According to PBEsol, interstitial C (Cᵢ) in beta-gallia (C2/m) (in the lowest form on its migration path) (remark: a rival form or path lies close; not checked against measurements) has a lowest diagonal component of the elastic dipole tensor in its principal axes, for charge state +4 and a Fermi level at the valence band edge (positive if it swells the crystal) of 8.4 eV, a middle eigenvalue of the elastic dipole tensor, charge state +4, EF at the valence band maximum (positive for lattice expansion) of 16.9 eV and a maximum eigenvalue of the elastic dipole tensor Pij for q = +4 and EF = E_VBM (positive = expansive) of 20.6 eV.